Simulation summary

MS0 predicts that a (101)-oriented surface of La2Pd2Sn [#127] (12.2 Å thick film) has a work function Φ of 2.84 eV.

r2SCAN predicts that v_{Al} (q = 0) (site 3 of 4) in ordered Ga0.125Al0.875P [#111] (calculated in a cell of 64 atoms) has a net spin magnetization integrated over the cell of 3 Bohr magnetons and a maximum local spin moment of 0.360 Bohr magnetons.

LDA gives Sb substituting for Ge in Mg2YCu2Ge2 [R-3m] (1 in 8) (remark: doubtful: it includes the strain energy of another functional's geometry) a ΔE_sub of 0.60 eV.

PBEsol predicts that a (10-11)-oriented surface of Ti3In2 [#166] (3.9 Å thick film) has a magnetic moment per atom of 0.60 μ_B/atom.